First-principles data

crystal  space group  case  method  result
L11 NiCu  R-3m  (11-20) surface, 8.8 Å film  DFT (PBE)  mean distance to the nearest neighbour 2.448 Å; distance between the film's outermost nuclei 7.524 Å; shortest distance between two atoms 2.387 Å
Zr4Te3SSe4  -  2D sheet  DFT (PBE)  mean distance to the nearest neighbour 2.704 Å; height between the outermost atoms 3.443 Å; lattice constant a 7.681 Å; mean distance from S to its 3 nearest neighbours 2.563 Å; mean distance from Te to its 3 nearest neighbours 2.935 Å
TiTaRu4Al2(11-20) slab  R-3m, No. 166  thickness t = 10.7 Å  DFT (PBEsol)  mean distance to the nearest neighbour 2.562 Å; distance between the film's outermost nuclei 8.735 Å; shortest distance between two atoms 2.508 Å
AgAlS2  P3m1  (11-20) surface, 15.7 Å film  DFT (PBEsol)  mean distance to the nearest neighbour 2.339 Å; distance between the film's outermost nuclei 14.62 Å; shortest distance between two atoms 2.254 Å
Ti3O5  -  film, in (001) orientation,, ~10 Å thick, outermost Ti replaced by V  DFT (PBEsol)  mean distance to the nearest neighbour 1.867 Å; height between the outermost atoms 7.880 Å; distance from a replaced site to the nearest atom of the rest of the film 1.839 Å
Bi4SSeTe4  C2/m, No. 12  2D sheet, 2L  PBE+D3(BJ)  mean distance to the nearest neighbour 3.029 Å; height between the outermost atoms 17.15 Å; mean spacing of the layers 9.921 Å
ordered SnS1.5Se0.5  P2_1/m, No. 11  2D sheet, number of layers: 1  r2SCAN+D3(BJ)  mean distance to the nearest neighbour 2.588 Å; height between the outermost atoms 3.363 Å; lattice constant a 3.701 Å; lattice constant b 12.79 Å
TiSi  -  film, in (100) orientation,, ~7 Å thick, outermost Ti replaced by Zr  DFT (PBE)  mean distance to the nearest neighbour 2.682 Å; height between the outermost atoms 5.833 Å; distance from a replaced site to the nearest atom of the rest of the film 2.748 Å